Computed values

Task: estimate the MACE-MPA-0 (machine-learned potential) result for Hf2ZrS6 (space group Immm).
Answer: formation energy -1.3 eV/atom